Calculated properties

r2SCAN+rVV10 gives the reaction Hf(OtBu)4 → Hf(OtBu)3* + OtBu* (Hf(OtBu)4 = tetrakis(tert-butoxo)hafnium) on amorphous Al2O3 with 7.2 F per nm² (2.22 nm² cell) (remark: one patch of a glass that a learned potential made; the slab has a lower form) a length of the new Hf-O bond in the product of 2.07 Å and a length of the new O-Al bond in the product of 1.68 Å.